Q: What does LAK give for CaAl2Si2 (P-3m1) (r2SCAN structure) (remark: its Fermi surface is small, so slight doping could change this greatly)?
A: The product ρλ of resistivity and mean free path (constant mean free path, along a) is 394 ×10⁻¹⁶ Ω m², the product ρλ of resistivity and mean free path (constant mean free path, along c) is 1010 ×10⁻¹⁶ Ω m² and the product ρλ of resistivity and mean free path (constant mean free path, from the conductivity's mean over directions) is 494 ×10⁻¹⁶ Ω m².